Simulation summary

At the HSE06 level, a neutral V$_\text{Hf}$ center in Ti$_2$Hf$_2$MoC$_5$ [R$\bar{3}$m] (40-atom simulation cell, with respect to the elemental phases) (remark: doubtful: it includes the strain energy of another functional's geometry) shows a formation energy E$_f$ of 8.1 eV. At the GGA-PBEsol level, a neutral V$_\text{Ca}$ center in Ca$_2$Au$_4$AgGa$_3$ [P$\bar{4}$m2] (30-atom simulation cell, with respect to the elemental phases) shows a formation energy E$_f$ of 3.2 eV. At the HSE06 level, a neutral Sb-on-As antisite in In3As2Sb [P-3m1] (24-atom cell, from the pure elements) (remark: doubtful: it includes the strain energy of another functional's geometry) shows a formation energy E$_f$ of 0.4 eV. At the HSE06 level, a neutral V$_\text{Ca}$ center in CaY$_2$HfP$_4$ [P2/m] (32-atom simulation cell, with respect to the elemental phases) (remark: doubtful: it includes the strain energy of another functional's geometry) shows a formation energy E$_f$ of 5.8 eV. At the r²SCAN level, a neutral Ta$_\text{Nb}$ center in Ta$_3$NbC$_2$N$_2$ [P$\bar{6}$m2] (32-atom simulation cell, with respect to the elemental phases) shows a formation energy E$_f$ of -0.1 eV. At the PET-OMat-S (machine-learned potential) level, a neutral Ru$_\text{Nb}$ center in NbRuFePt [Pmmm] (32-atom simulation cell, with respect to the elemental phases) shows a formation energy E$_f$ of 1.8 eV. At the r2SCAN-L level, a neutral V$_\text{Sb}$ center (site 1 of 4) in Ga$_5$Al$_2$Sb$_7$ [P1] (28-atom simulation cell, with respect to the elemental phases) (remark: doubtful: it includes the strain energy of another functional's geometry) shows a formation energy E$_f$ of 3.3 eV. According to HSE06, a neutral Co vacancy (next to 12 Co) in IrCo7 [Fm-3m] (32-atom cell, Ir-rich) (remark: doubtful: it includes the strain energy of another functional's geometry) has a formation energy E$_f$ of 1.3 eV. At the MACE-MPA-0 (machine-learned potential) level, a neutral K interstitial in Cs2KInBr4 [P2/m] (32-atom cell, from the pure elements) shows a formation energy E$_f$ of -0.5 eV. According to r²SCAN, a neutral V$_\text{Cs}$ center in CsNi$_2$F$_6$ [I4$_1$/amd] (36-atom simulation cell, with respect to the elemental phases) has a formation energy E$_f$ of 5.8 eV. According to HSE06, a neutral V$_\text{Ga}$ center in Zr$_6$AuGa [Pm$\bar{3}$] (32-atom simulation cell, with respect to the elemental phases) (remark: doubtful: it includes the strain energy of another functional's geometry) has a formation energy E$_f$ of 4.4 eV. At the GGA-PBEsol level, a neutral V$_\text{F}$ center (site 2 of 3) in K$_3$Ag$_2$F$_7$ [Ccce] (24-atom simulation cell, with respect to the elemental phases) shows a formation energy E$_f$ of 2.7 eV.